First-principles data

Formula	System	Functional	m(Mo) within the atomic spheres at t = 95.71 fs [μ_B]	m(Mo) within the atomic spheres at t = 115.32 fs [μ_B]	m(Mo) within the atomic spheres at t = 144.74 fs [μ_B]	m(Mo) within the atomic spheres at t = 180.7 fs [μ_B]	m(Mo) within the atomic spheres at t = 226.47 fs [μ_B]
1L MoS<sub>2</sub> with 1.4 F_S substitutions per nm²	recoil ejection of Mo from the surface, Mo given 17.59 eV along the outward surface normal, 5 Mo-S and 1 Mo-F bonds to the rest of the surface, Δz = 1.58 Å below the highest atom, 1.40 nm² cell, 0 K, single run	r2SCAN molecular dynamics	3.45	3.75	4.25	4.48	4.50